First-principles data

Crystal	Symmetry	Method	Cell volume per atom [Å3/atom]
HfZr2TiS8	C222	SevenNet-l3i5 (machine-learned potential)	24
orthorhombic BaCaCdPBi	Cmc21, no. 36	PBEsol	30
orthorhombic Al3SbAs2	Imm2, no. 44	PBEsol	25
monoclinic Ga6P5Sb	Cm, no. 8	r2SCAN	22